Computed values

Q: What does ωB97X-D3(BJ) give for gaseous Si(NMe2)2(NEtMe)⁺ (singlet, cation of: bis(dimethylamido)(ethylmethylamido)silicon)?
A: The zero-point energy is 7.689 eV.

Task: estimate the r2SCAN-D4/SMD//B3LYP-D4 result for the aqueous cleavage of the Si-H bond of SiH(SiH3)2-H (a cluster model of silicon) by water (helped by ethylenediamine) (3 further explicit waters, etchant at 1 mol/L, associative path) (remark: this method missed its lab check).
Answer: Gibbs energy barrier at 25 °C (largest rise from the reactants or any minimum reached first) 67.9 kJ/mol and log10 of the Eyring rate per bond in s⁻¹ (25 °C, 1 mol/L of etchant) 0.9